rhombohedral B4Ga3InO12 in R-3 / HSE06 hybrid DFT / calculated band-gap energy: 5.85 eV